Si [Fd3̄m], Si-site Al impurity at the 30-degree Shockley partial dislocation, Burgers vector 1/6⟨112⟩, line along ⟨110⟩, glide plane (111), core structure: glide set, with its core atoms paired along the line, one defect per 15.4 Å of line; r2SCAN meta-GGA (remark: this method missed its lab check); defect–dislocation interaction energy at defect charge q = -1, with attraction counted as positive: 0.34 eV